formula  space group  system  functional  remark  result
MgIn2N2  #166  -  HSE06 with spin-orbit coupling where it matters, at 300 K  -  density of states effective mass of holes calculated with the HSE06 hybrid functional 3.82 m₀
NaGeSbO5  C2/c  -  the study of doping limits (r2SCAN, against HSE06's band edges)  -  n-type doping limit below the CBM -0.30 eV; p-type doping limit relative to the valence band maximum 1.28 eV
CdAl2GeN4  #31  -  r²SCAN  -  mean atomic volume 11.7 Å3/atom
Ti3AlC2 (titanium aluminum carbide 312)  #194  dilute limit of Br doping  r²SCAN  -  ΔH_sol(Br on C site) 1.89 eV; heat of solution of bromine on the carbon sublattice at the solubility limit 3.85 eV; volume change per Br atom substituting for C 13.2 Å³
YTi4N6  #12  -  r²SCAN  -  net magnetization 0.00 μB per atom
Ba4Cu  #64  -  r2SCAN+rVV10  -  E_f 0.03 eV/atom
CeHf2N4  #62  -  r2SCAN+rVV10  -  E_f -1.86 eV/atom
Ti9GeO20  #12  -  the study of doping limits (r2SCAN, against HSE06's band edges)  -  p-type doping limit relative to the valence band maximum 1.31 eV
AlSiSe  #166  -  r²SCAN  -  ρ 3.07 g/cc; energy above the convex hull of competing phases -25 meV per atom; cohesive energy 4.18 eV/atom
Cu2CdGeTe3S  #8  -  HSE06+D3  -  calculated VBM–CBM gap 0.90 eV
β-silver(I) molybdate (100) surface  -  -  r2SCAN+U+rVV10  may be polar  γ_surf 1.01 J/m2
SmLuO3  #62  -  HSE  4f levels left out  calculated direct gap Eg^dir 6.11 eV; calculated band gap with SOC 5.98 eV